First-principles data

When monoclinic TiVO4 (P2_1/c, no. 14) is calculated with r²SCAN+U, the C46 is -50.2 GPa.